Calculated properties

With HSE06, we obtain for Mn₃OF₅ in No. 2 a theoretical lowest direct bandgap of 1.77 eV. With r²SCAN+rVV10, we obtain for TlPu₂Br₆ in No. 162 an electron DOS mass mde of 15 m_e, an effective density of states in the conduction band at 300 K of 1.5e+21 cm⁻³, an E(next same-spin CB) − E(lowest CB) of 0.19 eV, a DOS effective mass m*_DOS (holes) of 20 m_e, an effective density of states for holes at T = 300 K of 2.2e+21 cm⁻³ and an energy offset ΔE to the next same-spin valence band of 0.41 eV. Calculations on the 121Sb Mössbauer spectrum of Li3Sr2YbBiSb2 in Amm2 with r²SCAN+rVV10 yield an isomer shift at Sb nuclei (InSb standard) of 1.61 mm/s, an eQV_zz(Sb) of 1.99 mm/s, a Vzz(Sb) of -4.55 ×10²¹ V/m² and an EFG asymmetry (Sb) of 0.22. With r2SCAN, we obtain for Ca2RhPdP2 in Pmc21 an ε1 at 633 nm of 3.3 and an ε2 at 633 nm of 15. Calculations on Zr₄Ni in No. 139 with r2SCAN yield a bulk modulus K of 105 GPa. Calculations on Tl2Ag3(PO4)3 in C2/c with r2SCAN yield a ΔE(VB1–VB2) of 0.00 eV. With r2SCAN, we obtain for BaCa3Rh in Pm-3m a Vzz(Ca) of -4.35 ×10²¹ V/m², an EFG asymmetry (Ca) of 0.00, an absolute value of the nuclear quadrupole coupling constant of calcium of 4.29 MHz and a highest nuclear quadrupole resonance frequency of calcium of 0.919 MHz. Calculations on Tl₂Ce₂TiS₆ in No. 12 with r²SCAN+rVV10 yield a minimum titanium–sulfur bond distance d_min of 2.48 angstrom, a minimum cerium–sulfur bond distance d_min of 2.82 angstrom and a minimum thallium–sulfur bond distance d_min of 3.10 angstrom. With r²SCAN shifted to the HSE06 gap, we obtain for Y₄Ge₃S₁₂ in No. 161 an ordinary refractive index at 589 nm of 2.71 and a refractive index along the c axis at 589 nm of 2.72. Calculations on nickel monoboride in No. 63 with r2SCAN yield a nickel 3d density of states at the Fermi energy per eV per nickel atom of 0.33 and a boron 2p density of states at the Fermi energy per eV per boron atom of 0.16. Calculations on Ag₂FeF₅ in No. 71 with r²SCAN+U yield a Vzz(Ag) of 7.99 ×10²¹ V/m², an EFG asymmetry (Ag) of 0.32, a Vzz(Fe) of 3.93 ×10²¹ V/m² and an EFG asymmetry (Fe) of 0.06. With r2SCAN, we obtain for Dy4Rh7Ge6 in Im-3m an absorptive part of the interband relative permittivity at 3 eV of 17 and an absorptive part of the interband relative permittivity at 5 eV of 9.2. Calculations on Sc2Co3Al in P63/mmc with r2SCAN yield an ε1 at 633 nm of -3.0 and an ε2 at 633 nm of 20. With HSE06, we obtain for TlAlTiO₄ in No. 44 a theoretical band gap of 4.55 eV. With HSE06, we obtain for FrTaBr₆ in No. 15 a theoretical band gap of 2.98 eV. With HSE06, we obtain for CrGe2F6 in C2/c a theoretical band gap of 4.20 eV.